First-principles data

| Crystal | Space group | Method | Remark | Formation energy [eV atom⁻¹] |
|---|---|---|---|---|
| rhombohedral Ag2Zn3In3 | R32, #155 | PET-OMat-S (machine-learned potential) | - | 0.1 |
| RhCo2Cu2Al | Imm2 | vdW-DF | doubtful: it includes the strain energy of another functional's geometry | 0.0 |
| orthorhombic Ni5Al6 | Immm, #71 | r2SCAN+rVV10 | - | -0.6 |
| monoclinic Sr2Cu6Sn | C2/m, #12 | SOGGA11 | - | -0.1 |